Calculated properties

| compound | symmetry | system | functional | remark | result |
|---|---|---|---|---|---|
| Fe3Pd3Mn2 | Pmmm | -1.6% biaxial strain in the (001) plane | PBEsol+DMFT | not the ground state | largest persistent d-electron local moment in the paramagnet 3.838 μB; max. d-shell μ_inst 3.943 μB |
| Ru2IrO6 | P-3m1 | +0.8% biaxial strain in the (0001) plane | PBEsol+DMFT | - | largest persistent d-electron local moment in the paramagnet 0.119 μB; max. d-shell μ_inst 1.279 μB; quasiparticle mass enhancement 1/Z 1.088 |